Computed values

At the DFT (PBE) level, Sr2InTaN4 (space group C2/m) shows a mass per unit volume of 7.559 g cm⁻³, a mean distance to the closest neighbouring atom of 2.292 Å, a lattice parameter along the a axis of 11.73 Å, a b lattice parameter of 3.322 Å, a cell parameter along the c axis of 6.015 Å and a conventional unit cell angle β of 99.04 degrees.
According to DFT (PBE), TaCrN2 (space group P-6m2) (remark: not the ground state) has a mass per unit volume of 11.13 g cm⁻³, a mean distance to the closest neighbouring atom of 2.123 Å, a lattice parameter along the a axis of 2.870 Å, a cell parameter along the c axis of 5.458 Å and a mean distance between the chromium site and the 6 closest atoms of 2.098 Å.
At the DFT (PBEsol) level, L11 NiCu (space group R-3m) shows a mass per unit volume of 9.424 g cm⁻³, a mean distance to the closest neighbouring atom of 2.473 Å, a lattice parameter along the a axis of 2.473 Å, a cell parameter along the c axis of 12.20 Å and a shortest interatomic distance involving Ni of 2.473 Å.
According to r2SCAN meta-GGA, CuPb2Sn2 (space group Ccc2) has a mass per unit volume of 9.215 g cm⁻³, a mean distance to the closest neighbouring atom of 2.822 Å, a lattice parameter along the a axis of 6.556 Å, a b lattice parameter of 12.18 Å, a cell parameter along the c axis of 6.460 Å and a mean distance between the copper site and the 8 closest atoms of 2.842 Å.
According to DFT (PBE), Ag2InSb (space group Pmma) has a mass per unit volume of 7.818 g cm⁻³, a mean distance to the closest neighbouring atom of 2.871 Å, a lattice parameter along the a axis of 5.668 Å, a b lattice parameter of 4.352 Å, a cell parameter along the c axis of 7.789 Å and a mean distance between the silver site and the 8 closest atoms of 2.900 Å.
According to DFT (PBE), NbAl (space group P4/mmm) has a mass per unit volume of 5.908 g cm⁻³, a mean distance to the closest neighbouring atom of 2.835 Å, a lattice parameter along the a axis of 2.835 Å, a cell parameter along the c axis of 4.192 Å and a mean distance between the niobium site and the 12 closest atoms of 2.879 Å.
According to DFT (PBE), HfSi3C2Ge2 (space group P3m1) has a mass per unit volume of 5.888 g cm⁻³, a mean distance to the closest neighbouring atom of 2.119 Å, a lattice parameter along the a axis of 3.219 Å, a cell parameter along the c axis of 13.57 Å and an avg. 1NN shell distance (Hf site) of 2.225 Å.
At the r²SCAN+rVV10 level, SnReSe2Te2 (space group Pm) shows a mass per unit volume of 7.714 g cm⁻³, a mean distance to the closest neighbouring atom of 2.606 Å, a lattice parameter along the a axis of 6.080 Å, a b lattice parameter of 3.505 Å, a cell parameter along the c axis of 7.283 Å and a conventional unit cell angle β of 95.22 degrees.